First-principles data

Compound, Space group, System, Method, Remark, Result
ordered In0.75Ga0.25VO4, C2, -, r2SCAN, -, atomic volume 10.7 Å^3/atom
CoNi3Se2S2, Cmm2, -, MS1, -, N(E) within ~0.2 eV of E_F 0.606 states/eV per atom; DOS spin polarization near E_F 40.33 %; max. atomic spin moment m_s 1.244 μB
Ba2HfGeO6, P4/mmm, -, revTPSS, -, E_f -2.86 eV atom⁻¹
HfTiNi2Ge4, P4mm, -, r2SCAN, -, E_f -0.47 eV atom⁻¹
Al6Cu2CoRu, P3m1, -, PET-OMat-S (machine-learned potential), -, arithmetic mean of the Voigt and Reuss shear moduli 69.14 GPa; polycrystalline Young's modulus (Hill) 174.6 GPa; elastic stiffness coefficient c11 206.6 GPa; elastic stiffness coefficient c12 85.08 GPa; elastic stiffness coefficient c13 66.11 GPa; elastic stiffness coefficient c33 255.7 GPa
VCaO2H, P4/mmm, -, SevenNet-l3i5 (machine-learned potential), doubtful: it relaxed to a cell whose proportions differ from the given one's by over 8%, bulk modulus 157 GPa
HfCaN2O8, P-3, lattice parameters set to SrHfN2O8 values, r2SCAN, doubtful, hole effective mass m_h* harmonically averaged over directions 1.800 m_0
ScAgSi, P-62m, -, MACE-MPA-0 (machine-learned potential), -, lowest optical phonon frequency at Γ (imaginary shown as negative) 89.11 cm-1
Al2GaIn3As6, Cm, -, TPSS, -, hole effective mass m_h* harmonically averaged over directions 0.088 m_0; median energy of optical transitions 3.526 eV
AuTa, P4/mmm, -, HSE12s, -, elastic stiffness coefficient c13 155.9 GPa; elastic stiffness coefficient c33 316.7 GPa; elastic stiffness coefficient c44 124.3 GPa; ν_VRH 0.323; polycrystalline P-wave velocity 4.214 km s⁻¹; transverse acoustic velocity v_T in polycrystalline form 2.156 km s⁻¹
Cu6PdGe, P-6m2, -, r2SCAN, -, length of lattice vector a 5.202 angstrom; unit cell dimension c 4.231 angstrom; calculated density 9.386 g/cm3; mean nearest-neighbour distance 2.566 angstrom
B4NP2As, Pmm2, pressure: 1 GPa, r2SCAN+D3(BJ), -, distance from phosphorus to the furthest atom in its first coordination sphere 2.009 angstrom; ΔV/V_0 -3.320 %